Calculated properties

Ni$_{5}$Pd$_{2}$PtSi$_{4}$ (Pm)
functional: DFT (PBEsol)
DOS within ~0.4 eV of E$_{F}$: 0.286 states/eV per atom

ScSb3Se4Te2 (Pm)
functional: HSE06+D3
lattice parameter along the a axis: 7.076 Å
lattice parameter b: 4.033 Å
unit cell dimension c: 10.16 Å
mass per unit volume: 5.782 g/cm3
avg. NN distance r$_{NN}$: 2.774 Å
lattice angle β of the conventional cell: 103.6 °

Al$_{2}$MgSe$_{4}$ (I$\bar{4}$), point defect As$_{Se}$, 1 in every 20 substituted
functional: r2SCAN meta-GGA
lattice parameter along the a axis: 5.781 Å
unit cell dimension c: 10.78 Å
doped-site bond distance d$_{avg}$, averaged over the 3 nearest neighbours: 2.481 Å
relative change in mean atomic volume: 0.595 %

TiInAgS$_{3}$ (Cmcm)
functional: HISS
computed band gap: 0.60 eV